{"compound": "thermal atomic layer deposition of NbSi2 from Nb(CH3)3Cl2 followed by Si2H6 on the Si-terminated NbSi2(10-12) surface", "system": "doses: 10 Pa for 2 s then 100 Pa for 10 s, with 5 s purges", "method": "a mean-field microkinetic model on r2SCAN+rVV10//rev-vdW-DF2 (worse than guessing on published processes)", "remark": "this model missed its lab check; the model has no sink for the precursor's carbon, so any that stays limits growth; some by-products' volatility is assumed; saturation is unsure, as dense layers rebuild the surface; no growth of NbSi2, with solid C favoured; that may be false, as this functional puts deposition too far uphill; not yet steady", "net number of Nb atoms deposited per unit area per cycle at 400 °C [atoms/nm²]": 0.022, "net number of Si atoms deposited per unit area per cycle at 400 °C [atoms/nm²]": 0.044}